Simulation summary

We ran SevenNet-l3i5 (machine-learned potential) on GeScSbS4 (I-4m2) and found that its softest optical mode frequency at q = 0 (negative if unstable) is -164.9 cm⁻¹.